Crystal & Symmetry & System & Method & Remark & E$_{surf}$ [J/m2] \\
\hline
MnCuGa (11$\bar{2}$0) & P6$_3$/mmc & 8.2-Å-thick slab & DFT (LDA) & doubtful: it includes the strain energy of another functional's geometry & 1.9 \\